At the r²SCAN level, the (100) surface of YAgF4 (P4/mmm) shows a surface formation energy of 0.51 J m-2.
According to r2SCAN+rVV10, the (120) surface of Li2CdSnSe4 (Pmn21) has a surface formation energy of 0.36 J m-2.
At the r2SCAN+rVV10 level, the (10$\bar{1}$7) surface of Bi$_{3}$InTe$_{6}$ (R3m) (remark: may be polar) shows a surface formation energy of 0.47 J m-2.
According to r2SCAN+U, the (111) surface of Ca$_{6}$ZnMnO$_{8}$ (P4/mmm) has a surface formation energy of 1.63 J m-2.
At the r2SCAN+rVV10 level, the (20$\bar{1}$) surface of Cs$_{3}$LuI$_{6}$ (C2) (remark: perhaps lowered by a distortion) shows a surface formation energy of 0.16 J m-2.
At the r²SCAN level, the SmAg2Zn3(10-10) surface (P6/mmm) shows a surface formation energy of 1.14 J m-2.
According to r²SCAN, the (0001) surface of Li$_{4}$Sn$_{3}$O$_{8}$ (R$\bar{3}$m) (remark: may be polar) has a surface formation energy of 0.86 J m-2.
According to r²SCAN, the (100) surface of BiScO$_{4}$ (I4$_{1}$md) has a surface formation energy of 1.02 J m-2.
According to r²SCAN, the (10-11) surface of Ca2YbO3 (P-3m1) has a surface formation energy of 0.94 J m-2.
According to r²SCAN, the (101) surface of Cs$_{2}$S$_{2}$ (Immm) has a surface formation energy of 0.17 J m-2.
According to r²SCAN, the (211) surface of SrBi$_{3}$ (Pm$\bar{3}$m) has a surface formation energy of 0.45 J m-2.
According to r²SCAN, the (0001) surface of TlAs$_{3}$O$_{8}$ (P$\bar{3}$) (remark: may be polar) has a surface formation energy of 1.07 J m-2.
According to r²SCAN, the (210) surface of CaNi$_{2}$Al (Fm$\bar{3}$m) (NSP calculation) has a surface formation energy of 0.59 J m-2.
At the r2SCAN+rVV10 level, the (001) surface of Cs$_{2}$Te$_{3}$ (Cmc2$_{1}$) shows a surface formation energy of 0.23 J m-2.
According to r²SCAN, the (102) surface of LaPd$_{2}$Al$_{2}$ (P4/nmm) has a surface formation energy of 1.32 J m-2.
According to r²SCAN, the (103) surface of Zr$_{5}$Au$_{3}$ (P4/mmm) (remark: perhaps lowered by a distortion) has a surface formation energy of 1.66 J m-2.